{"formula": "monoclinic PtHgO2", "sg": "P21/c", "case": "vacancy on the oxygen sublattice", "xc": "the study of a defect in DD-RSH-CAM (with r2SCAN's lattice and size correction)", "defect acceptor ionization energy EA − EV from DD-RSH-CAM [eV]": 2.07}
{"formula": "monoclinic AgCsSiTe3", "sg": "C2/m", "case": "vacancy on the silver sublattice", "xc": "the study of a defect in DD-RSH-CAM (with r2SCAN+rVV10's lattice and size correction)", "defect acceptor ionization energy EA − EV from DD-RSH-CAM [eV]": 0.62, "distance of the deepest charge transition level from the closer band edge, calculated with DD-RSH-CAM [eV]": 0.62}
{"formula": "monoclinic TaIrSr2O6", "sg": "P21/c", "case": "substitutional sodium on the strontium site", "xc": "the study of a defect in DD-RSH-CAM (with r2SCAN's lattice and size correction)", "defect acceptor ionization energy EA − EV from DD-RSH-CAM [eV]": 0.73, "distance of the deepest charge transition level from the closer band edge, calculated with DD-RSH-CAM [eV]": 0.73}
{"formula": "DyGaO3", "sg": "Pnma", "case": "O vacancy", "xc": "the study of a defect in DD-RSH-CAM (with r2SCAN's lattice and size correction)", "remark": "4f levels left out", "defect acceptor ionization energy EA − EV from DD-RSH-CAM [eV]": 6.26, "distance of the deepest charge transition level from the closer band edge, calculated with DD-RSH-CAM [eV]": 2.65, "anion-vacancy donor transition level below EC calculated with DD-RSH-CAM [eV]": 2.43}
{"formula": "orthorhombic AlBiSe3", "sg": "Ama2", "case": "vacancy on the selenium sublattice", "xc": "the study of a defect in DD-RSH-CAM (with r2SCAN+rVV10's lattice and size correction)", "defect acceptor ionization energy EA − EV from DD-RSH-CAM [eV]": 1.57, "ΔE between deepest V_anion level and nearest band edge (DD-RSH-CAM) [eV]": 1.19, "donor ionisation energy EC − ED calculated with DD-RSH-CAM [eV]": 1.19}